Compound  Space group  System  Method  Remark  Result
HCl adsorbed on α-cristobalite SiO₂(101) with 4.9 × 10¹⁴ single silanols per cm²  -  coverage 0.61 per nm², intact  rev-vdW-DF2//r²SCAN+rVV10  the same calculation in r2SCAN+rVV10 missed its lab check  adsorption energy E_ads (negative = exothermic) -0.40 eV
a-InGaZnO (In:Ga:Zn = 4:2:3)  -  O atom (neighbours In at 2.06 Å (which has 5 O), Zn at 2.07 Å (4 O), In at 2.13 Å (5 O), In at 2.30 Å (6 O); 2.76 Å from the defect) at interstitial H (charge -1; as H on metal; nearest metals Zn at 1.7 Å, Zn at 1.8 Å, In at 2.4 Å, In at 3.2 Å and Ga at 3.2 Å)  HSE06 ΔSCF on r²SCAN geometries  not checked against measurements; a learned potential made the glass; usually not the lowest form at this charge; includes a lasting rearrangement of the glass; without the cell's charged background, about 0.2 eV higher per unit of positive charge  O 1s XPS binding energy shift vs. the mean over O atoms in the defect-free film -0.38 eV
Hf3AlN  Cmcm  r2SCAN structure, axes a < c < b  r2SCAN  -  resistivity–mean free path product for transport along a, constant-λ approximation 8.20 ×10⁻¹⁶ Ω m²; (ρ₀λ)_b, constant mean free path 56.5 ×10⁻¹⁶ Ω m²; resistivity–mean free path product for transport along c, constant-λ approximation 18.3 ×10⁻¹⁶ Ω m²; ρλ product (constant mean free path, from the direction-averaged conductivity) 15.4 ×10⁻¹⁶ Ω m²
a shorted capacitor of wurtzite Al0.75Y0.25N (0001) between Si-ended CoSi2(111) electrodes  -  8 cation planes thick, ordered alloy with zigzag chains of the rarer cation, fluorite-type CoSi2 strained to fit the film, abrupt single-domain model, at the interface that the polarization points away from  r²SCAN+rVV10  not checked against measurements; an electrode reconstructed  interfacial Al–Si contact density (Al in the film, Si in the electrode) 5.4 per nm²; minimum distance between Al in the film and Si in the electrode 2.73 Å; average Al(film)–Si(electrode) bond length 2.75 Å; interfacial Y–Si contact density (Y in the film, Si in the electrode) 5.4 per nm²; minimum distance between Y in the film and Si in the electrode 2.84 Å; average Y(film)–Si(electrode) bond length 3.18 Å
gas-phase reaction ZrF3(OH) → ZrF2(OH) + F  -  -  r²SCAN-D4//PBE0-D3(BJ)  not checked against measurements  reaction enthalpy for bond cleavage at 298 K 649.1 kJ mol⁻¹
monoclinic HfO₂  P2₁/c, monoclinic  Au substituting for Hf, charge +2, spin 1/2, about C1 symmetry, nucleus: O with 1 Au at 2.01 Å and 2 Hf at 2.16 to 2.22 Å, 2.64 Å from the atom with the most spin  PBEsol on HSE06 geometries  -  isotropic hyperfine interaction with the oxygen-17 nucleus -4.60 MHz; ¹⁷O anisotropic hfi parameter (A∥ − a)/2 -7.76 MHz; ¹⁷O quadrupole coupling constant -10.1 MHz; site spin magnetisation (Voronoi-cell integration) 0.049 electrons
wurtzite Al0.75Sc0.25N with Ga on 16.7% of the cation sites  -  (0001) film at -3% biaxial strain, one quasi-random Al28Sc12Ga8N48 cell, single domain  PBEsol  not checked against measurements  piezoelectric tensor component e33 1.22 C/m2; piezoelectric tensor component e31 -0.77 C/m2; piezoelectric tensor component e15 -0.51 C/m2; substrate-clamped piezoelectric coefficient (e31,f) -1.28 C/m2
single F-for-Si substitution in the terminating Co/Si plane of CoSi(100)  -  F relaxes off the site  rev-vdW-DF2  this method missed its lab check on pure metals; the clean slab may be magnetic  substitution energy of F for Si (F referenced to gas-phase HF minus ½ H₂, Si to solid Si) 1.53 eV